We ran r2SCAN meta-GGA on the (112̄0) face of rhombohedral ordered AlP₀.₅As₀.₅ (R3m, No. 160) (7.9 Å thick film) and found that its IP is 5.84 eV.